Calculated properties

When interstitial H (H$_{i}$) in beta-Si$_3$N$_4$ (net magnetization 1 μB (q = 0), 0 μB (q = -1), metastable geometry for q = 0) is calculated with HISS (remark: one charge is never the lowest (negative U); such values missed their lab check), the reorganisation energy λ for q = 0, starting at the q = -1 equilibrium geometry is 1.67 eV, the S (q = 0, from the q = -1 geometry) is 24, the accepting-mode phonon energy ħΩ for charge state 0, along the 0/-1 configuration coordinate is 65 meV, the reorganisation energy λ for q = -1, starting at the q = 0 equilibrium geometry is 2.01 eV, the S (q = -1, from the q = 0 geometry) is 23 and the accepting-mode phonon energy ħΩ for charge state -1, along the 0/-1 configuration coordinate is 84 meV.

When substitutional F on the O site complexed with interstitial H (F$_{O}$–H$_{i}$) in monoclinic HfO$_2$ (3-fold Hf-coordinated O site, mean distance 2.08 Å, total magnetic moment 1 μB for q = -1 and 0 μB for q = -2, metastable configuration for q = -2) is calculated with HISS (remark: one charge is never the lowest (negative U); from an extrapolated curve; such values missed their lab check), the reorganisation energy λ for q = -2, starting at the q = -1 equilibrium geometry is 0.76 eV and the S (q = -2, from the q = -1 geometry) is 20.

We ran DD-r2SCAN on an oxygen–silicon divacancy (V$_{O}$–V$_{Si}$) in alpha-quartz SiO$_2$ (P3$_2$21) (net spin moment: 1 μB for charge +1, 0 μB for charge 0) (remark: one charge is never the lowest (negative U); such values missed their lab check) and found that its reorganisation energy λ for q = +1, starting at the q = 0 equilibrium geometry is 2.05 eV, its S (q = +1, from the q = 0 geometry) is 54, its accepting-mode phonon energy ħΩ for charge state +1, along the +1/0 configuration coordinate is 33 meV, its reorganisation energy λ for q = 0, starting at the q = +1 equilibrium geometry is 2.31 eV, its S (q = 0, from the q = +1 geometry) is 54 and its accepting-mode phonon energy ħΩ for charge state 0, along the +1/0 configuration coordinate is 39 meV.

When N on O's site next to a vacancy of O in InGaZnO4 (P2/m) (with its cations ordered, on the O site with 2 Ga + 2 Zn neighbours at a mean 1.99 Å and the O site with 2 Ga + 2 Zn neighbours at a mean 2.03 Å, net spin 1 μB at charge 0 and 0 μB at charge -1) is calculated with DD-r2SCAN (remark: one charge is never the lowest (negative U); such values missed their lab check), the reorganisation energy λ for q = 0, starting at the q = -1 equilibrium geometry is 1.21 eV, the S (q = 0, from the q = -1 geometry) is 53, the accepting-mode phonon energy ħΩ for charge state 0, along the 0/-1 configuration coordinate is 19 meV, the reorganisation energy λ for q = -1, starting at the q = 0 equilibrium geometry is 1.00 eV, the S (q = -1, from the q = 0 geometry) is 39 and the accepting-mode phonon energy ħΩ for charge state -1, along the 0/-1 configuration coordinate is 21 meV.

When substitutional Hf on the Al site (Hf$_{Al}$) in α-Al$_2$O$_3$ (net spin moment: 0 μB for charge -1, 1 μB for charge -2) is calculated with HISS (remark: such values missed their lab check), the reorganisation energy λ for q = -1, starting at the q = -2 equilibrium geometry is 1.50 eV, the S (q = -1, from the q = -2 geometry) is 29, the accepting-mode phonon energy ħΩ for charge state -1, along the -1/-2 configuration coordinate is 44 meV, the reorganisation energy λ for q = -2, starting at the q = -1 equilibrium geometry is 1.15 eV, the S (q = -2, from the q = -1 geometry) is 23 and the accepting-mode phonon energy ħΩ for charge state -2, along the -1/-2 configuration coordinate is 38 meV.

When substitutional S on the O site (S$_{O}$) in baddeleyite (ZrO$_2$) (3-fold Zr-coordinated O site, mean distance 2.09 Å, total magnetic moment 1 μB for q = +5 and 0 μB for q = +4, metastable configuration for q = +4) is calculated with HSE06 (remark: it has rearranged away from the named sites; one charge is never the lowest (negative U); an unsure charge correction; such values missed their lab check), the reorganisation energy λ for q = +5, starting at the q = +4 equilibrium geometry is 1.08 eV, the S (q = +5, from the q = +4 geometry) is 26, the accepting-mode phonon energy ħΩ for charge state +5, along the +5/+4 configuration coordinate is 36 meV, the reorganisation energy λ for q = +4, starting at the q = +5 equilibrium geometry is 1.20 eV, the S (q = +4, from the q = +5 geometry) is 27 and the accepting-mode phonon energy ħΩ for charge state +4, along the +5/+4 configuration coordinate is 40 meV.

When substitutional Sn on the Ga site complexed with a missing N atom (Sn$_{Ga}$–V$_{N}$) in wurtzite GaN (net spin moment: 0 μB for charge +2, 1 μB for charge +1) is calculated with HSE06 (remark: from an extrapolated curve; such values missed their lab check), the reorganisation energy λ for q = +1, starting at the q = +2 equilibrium geometry is 0.66 eV and the S (q = +1, from the q = +2 geometry) is 24.

We ran DD-r2SCAN on Sb on Si's site next to interstitial Cl in diamond cubic Si (Fd-3m) (net spin 0 μB at charge +2 and 1 μB at charge +1) (remark: one charge is never the lowest (negative U); the pair isn't bound at some charges; such values missed their lab check) and found that its reorganisation energy λ for q = +2, starting at the q = +1 equilibrium geometry is 0.30 eV, its S (q = +2, from the q = +1 geometry) is 12, its accepting-mode phonon energy ħΩ for charge state +2, along the +2/+1 configuration coordinate is 26 meV, its accepting-mode phonon energy ħΩ for charge state +1, along the +2/+1 configuration coordinate is 17 meV and its emission linewidth at 0 K for hole capture by the +1 charge state is 0.20 eV.

We ran r2SCAN on substitutional Cr on the Si site (Cr$_{Si}$) in 4H-SiC (quasi-cubic Si site, spin moment 3 μB in charge state -1 and 4 μB in charge state -2) (remark: one charge would lose its carrier to a band; such values missed their lab check) and found that its reorganisation energy λ for q = -1, starting at the q = -2 equilibrium geometry is 0.28 eV, its S (q = -1, from the q = -2 geometry) is 3.5, its accepting-mode phonon energy ħΩ for charge state -1, along the -1/-2 configuration coordinate is 69 meV, its reorganisation energy λ for q = -2, starting at the q = -1 equilibrium geometry is 0.27 eV, its S (q = -2, from the q = -1 geometry) is 3.4 and its accepting-mode phonon energy ħΩ for charge state -2, along the -1/-2 configuration coordinate is 66 meV.

We ran r2SCAN on interstitial Mn (Mn$_{i}$) in alpha-Ge (net spin moment: 5 μB for charge +2, 4 μB for charge +1) (remark: such values missed their lab check) and found that its reorganisation energy λ for q = +2, starting at the q = +1 equilibrium geometry is 0.06 eV, its S (q = +2, from the q = +1 geometry) is 4.6, its accepting-mode phonon energy ħΩ for charge state +2, along the +2/+1 configuration coordinate is 14 meV, its accepting-mode phonon energy ħΩ for charge state +1, along the +2/+1 configuration coordinate is 14 meV and its emission linewidth at 0 K for hole capture by the +1 charge state is 0.07 eV.

When substitutional Cu on the Ga site (Cu$_{Ga}$) in beta-Ga$_2$O$_3$ (6-fold O-coordinated Ga site, mean distance 2.00 Å, total magnetic moment 2 μB for q = 0 and 1 μB for q = -1) is calculated with r2SCAN (remark: such values missed their lab check), the reorganisation energy λ for q = 0, starting at the q = -1 equilibrium geometry is 0.83 eV, the S (q = 0, from the q = -1 geometry) is 16, the accepting-mode phonon energy ħΩ for charge state 0, along the 0/-1 configuration coordinate is 42 meV, the reorganisation energy λ for q = -1, starting at the q = 0 equilibrium geometry is 0.88 eV, the S (q = -1, from the q = 0 geometry) is 18 and the accepting-mode phonon energy ħΩ for charge state -1, along the 0/-1 configuration coordinate is 40 meV.